Simulation summary

At the optB88-vdW level, rhombohedral SrCu [R-3m] (remark: doubtful) shows a Fermi-surface average of v<sub>F</sub> of 4.517 10⁵ m/s.

According to AM05, tetragonal Mg<sub>5</sub>Ta<sub>4</sub> [I4/mmm] has a density of states within about 0.4 eV of the Fermi energy of 0.580 states/eV per atom.